{"formula": "TaNbCo3Cu", "sg": "R3m, rhombohedral", "xc": "r2SCAN meta-GGA", "volume per atom [Å³ per atom]": 12.6}